DFT results

crystal; space group; theory; ΔEf [eV atom⁻¹]; measured
Sc4TiN5; I4/m; DFT (r2SCAN); -2.13; -
Pm15SbSe8O48; P1; DFT (r2SCAN); -2.40; -
Cu2CdSiSe3S; Cm; HSE06+D3; -0.52; -
Sc2CuAu; P4/mmm; r2SCAN+rVV10; -0.56; -
Cu2GaBSe4; I-4; hybrid DFT (HSE06); -0.43; -
Mg8In7WF40; C2; DFT (r2SCAN); -3.17; -
Mg2GeSiN4; Pc; hybrid DFT (HSE06); -0.94; -
CoAl3; C2/m; DFT (r2SCAN); -0.36; CoAl3 (phase not stated): formation enthalpy -36.4 kcal/mol (298 K)
Zr8Ge7MoO32; I-4; hybrid DFT (HSE06); -2.66; -
Nb3Be2B2; Immm; DFT (PBEsol); -0.59; -
Cd(SH)Br; P63mc; r2SCAN+rVV10; -0.64; -
wolframite-type gallium tantalate; -; DFT (r2SCAN); -2.69; -
Na2CN2 (sodium cyanamide); C2/m; DFT (r2SCAN); -0.58; -
Ba16MnHf7O32; P4/mmm; PBE0; -3.14; -
MnWN2; Pbcm; DFT (r2SCAN); -0.63; -
In2SnO5; Cmcm; hybrid DFT (HSE06); -1.61; -
calcite-type magnesium carbonate; -; r2SCAN+rVV10; -2.26; formation enthalpy -1095.8 kJ/mol (298 K)
Sr2ZnTeO6; C2/m; DFT (r2SCAN); -2.25; -
Sr2FeAlO6; P4/mmm; DFT (r2SCAN); -2.62; -
Ti2AlSi3; Amm2; r2SCAN+rVV10; -0.57; -
GaIrO4; I41md; DFT (r2SCAN); -1.35; -
VMoSe2S2; P-6m2; r2SCAN+rVV10; -0.89; -
Bi16Ni7VO48; C2/m; r2SCAN+U; -1.13; -
Li4Zr3O8; P2/c; r2SCAN+rVV10; -3.10; -